{"compound": "Cu2DySi2", "space_group": "I4/mmm", "method": "DFT-PBEsol", "energy of formation [eV/atom]": -0.64}
{"compound": "Nb3Se4", "space_group": "P6_3/m", "system": "Pd dopant on a Nb site, 1 out of 12", "method": "PET-OMat-S (machine-learned potential)", "substitution energy [eV]": 1.62}
{"compound": "BiIn(101) surface", "space_group": "P4/nmm", "system": "10.4 Å thick layer", "method": "DFT-PBEsol", "mean distance to the nearest neighbour [Å]": 3.080, "distance between the film's outermost nuclei [Å]": 8.024, "shortest distance between two atoms [Å]": 3.051}
{"compound": "hexagonal InYO3", "space_group": "P6_3cm", "system": "C dopant on an O site (site 3 of 4), 1 out of 18", "method": "DFT (r2SCAN)", "remark": "doubtful", "largest spin moment on one atom [μB]": 1.192}
{"compound": "IrRuBaAs2", "system": "(100)-cut slab, roughly 8 Å in thickness, outermost Ru sites occupied by Co", "method": "DFT-PBEsol", "work function [eV]": 3.76}
{"compound": "HfS2Cl2", "system": "I dopant on a Cl site in a sheet, 1 out of 12", "method": "WC", "remark": "doubtful: it includes the strain energy of another functional's geometry", "substitution energy [eV]": 1.00}
{"compound": "Rh6Mn2B", "space_group": "Fm-3m", "method": "PET-OMat-S (machine-learned potential)", "lowest optical phonon at the zone centre (negative if imaginary) [cm⁻¹]": 56.67}
{"compound": "ScSiGeTaO8", "space_group": "I-4m2", "method": "vdW-DF2", "volume [Å³/atom]": 11.6}
{"compound": "VZr2S4Te2", "space_group": "Cm", "system": "two-dimensional crystal, 1L", "method": "rVV10", "remark": "doubtful", "work function [eV]": 5.53}
{"compound": "AlFe4Si3", "space_group": "P4/mmm", "system": "neutral Fe vacancy, 32 atoms per supercell, pure elements as reference", "method": "DFT-PBEsol", "defect formation energy [eV]": 1.74}
{"compound": "Sb6S4Se2Te3", "space_group": "Cm", "system": "sheet, 1 layer", "method": "PET-MAD-S 1.6+D3(BJ) (machine-learned potential)", "energy of formation [eV/atom]": -0.20}
{"compound": "YBaB12", "space_group": "Fm-3m", "system": "La dopant on a Ba site, 1 out of 4", "method": "DFT (LDA)", "density of states within about 0.4 eV of the Fermi level [states/eV per atom]": 0.097}
{"compound": "Rh2As2TeSe", "space_group": "P21", "method": "hybrid DFT (HSE06)", "computed band gap [eV]": 1.02}
{"compound": "CuRbCl3(100) surface", "space_group": "I4/mmm", "system": "10.2 Å thick layer", "method": "HISS", "electron affinity [eV]": 6.47}
{"compound": "Al2InZn2", "space_group": "I4/mmm", "method": "DFT-PBEsol", "density of states within about 0.2 eV of the Fermi level [states/eV per atom]": 0.264}
{"compound": "Al6CuAg", "space_group": "Fm-3m", "system": "neutral Al on the Cu site, 32 atoms per supercell, pure elements as reference", "method": "DFT (LDA)", "remark": "doubtful: it includes the strain energy of another functional's geometry", "defect formation energy [eV]": -0.08}